{"compound": "tetragonal AgCd₂InS₄", "space_group": "I-42m", "system": "Sr dopant on an Ag site (Sr_{Ag})", "method": "r2SCAN+rVV10 with HSE06 band edges", "transition level above valence band (+1/0) [eV]": 1.74, "transition level below conduction band (+1/0) [eV]": 0.02}
{"compound": "YGaTe3", "space_group": "Ama2", "method": "r2SCAN+rVV10", "exfoliation energy [meV/Å²]": 10.6, "exfoliation energy [meV/atom]": 32, "exfoliation energy from a better stacking [meV/Å²]": 15.0, "layer ionisation energy [eV]": 5.55}
{"compound": "Bi3SbO7", "space_group": "P-1", "system": "self-trapped hole", "method": "r2SCAN meta-GGA", "trapping energy [eV]": 0.48, "level above valence band [eV]": 1.18, "distortion energy [eV]": 0.70, "hopping barrier [eV]": 0.11}
{"compound": "fergusonite GdTaO₄", "space_group": "C2/c", "system": "neutral O vacancy (V_{O}), site 8f at 0.24 0.47 0.21, O-rich", "method": "r2SCAN meta-GGA", "unrelaxed formation energy [eV]": 6.44, "change of net moment [μB]": 0.0}
{"compound": "tetragonal SrS₃", "space_group": "P-42₁m", "system": "As dopant on a S site (As_{S}), site 2c at 0 0.5 0.19, in the growth that favours it most", "method": "r2SCAN with HSE06 band edges", "remark": "further charges may be stable", "formation energy with Fermi level in mid gap [eV]": 1.04}
{"compound": "triclinic NbVF₆(110) surface", "space_group": "P-1", "system": "F termination above F and F, from the bulk band edges", "method": "HSE06 hybrid DFT", "electron affinity [eV]": 3.79}
{"compound": "tetragonal GeS₂", "space_group": "I-42d", "system": "Ge vacancy (V_{Ge})", "method": "HSE06 hybrid DFT", "remark": "further charges may be stable", "transition level above valence band (+2/0) [eV]": 0.86, "transition level below conduction band (+2/0) [eV]": 2.84, "transition level above valence band (0/-2) [eV]": 2.50, "transition level below conduction band (0/-2) [eV]": 1.20}
{"compound": "orthorhombic LiH₂PO₃(210) surface", "space_group": "Pna2₁", "system": "LiH₃O₂ termination above O, from the bulk band edges", "method": "HSE06 hybrid DFT", "electron affinity [eV]": -0.32}
{"compound": "1T-HfS₂(0001) surface", "system": "S termination above Hf, from the bulk band edges", "method": "HSE06 hybrid DFT", "electron affinity [eV]": 4.98}
{"compound": "Fe5Si3", "space_group": "P63/mcm", "system": "(0001) surface, ending in 2 Fe over Fe3Si3", "method": "r2SCAN meta-GGA", "work function [eV]": 3.78}
{"compound": "monoclinic Cu₂CdSiSe₃S(001) surface", "space_group": "Cm", "system": "half a plane of Cu termination above 2 Se, from the bulk band edges", "method": "HSE06 hybrid DFT", "electron affinity [eV]": 3.61}
{"compound": "CsCl-type MgAu(111) surface", "system": "Au termination above Mg and, on the other side, Mg termination above Au", "method": "r2SCAN meta-GGA", "mean surface energy [J/m²]": 1.09, "mean tensile surface stress averaged over directions [N/m]": 0.9}